DFT results

r²SCAN run on YPd4GaAl2 [R-3m] (remark: metallic, and in good metals electrons carry most of the heat) finished: bulk over shear modulus = 2.43, longitudinal sound speed = 4.89 km/s, transverse sound speed = 2.52 km/s, mean sound speed = 2.82 km/s, Debye temperature = 328 K, minimum lattice thermal conductivity = 0.84 W/(m K)
r²SCAN run on La2PdPt3Ga4 [P-4m2] (remark: elastically unstable) finished: elastic constant (C11) = 166 GPa, elastic constant (C12) = 85.3 GPa, elastic constant (C13) = 115 GPa, elastic constant (C33) = 154 GPa, elastic constant (C44) = 35.0 GPa, elastic constant (C66) = -4.7 GPa
r²SCAN run on Co1 Ni4 Pt1 [Imma, no. 74] finished: magnetisation = 0.88 T, spin polarisation at Fermi level = -75 %
r²SCAN run on Fe2 Pt3 [Fdd2, no. 43] finished: states at the Fermi level = 0.65 per eV per atom
r²SCAN+rVV10 run on C24H26N4O14 [P-1] finished: nearest neighbours (H–O) = 0.98 Å, nearest neighbours (C–H) = 1.08 Å, nearest neighbours (C–O) = 1.22 Å, nearest neighbours (O–N) = 1.23 Å, nearest neighbours (C–N) = 1.34 Å, nearest neighbours (C–C) = 1.38 Å
r²SCAN+U+rVV10 run on KMnCrCl5 [C2/c] finished: formation energy = -1.65 eV/atom
r²SCAN run on Ca1 Rh1 Sr3 [C2/m, no. 12] finished: formation energy = -0.18 eV/atom
r²SCAN run on Bi2 Li3 Pr1 [P3̄m1, no. 164] finished: shear modulus = 30.2 GPa, Young's modulus = 72.5 GPa, Poisson ratio = 0.20, density = 6.68 g/cm³, hydrostatic bulk modulus = 39.9 GPa, universal anisotropy index = 1.1